Simulation summary

- one H2 molecule on free-standing graphene with a four-atom hole (one C and its three neighbours), in the physisorbed state: r²SCAN+rVV10 perpendicular distance d of the centre of mass from the sheet's central plane 2.54 Å, in-plane distance from the molecule's centre of mass to the defect centre 0.04 Å, acute angle between the molecular axis and the sheet normal 86 deg, QTAIM charge of the molecule 0.00 e, nearest H–C distance (H in the molecule, C in the sheet) 3.12 Å, d(H–H) in the molecule 0.742 Å
- one O2 molecule on free-standing pristine monolayer InSe, dissociated and chemisorbed: r²SCAN+rVV10 (remark: bonds of the sheet break open; one such state, which may not be the lowest) perpendicular distance d of the centre of mass from the sheet's central plane 0.00 Å, Bader charge of the molecule's atoms together -2.48 e, nearest O–In distance (O in the molecule, In in the sheet) 2.04 Å, O-O distance between the molecule's formerly bonded atoms 3.555 Å, maximum displacement of the membrane atoms 0.51 Å, net spin magnetic moment μ_s 0.00 μB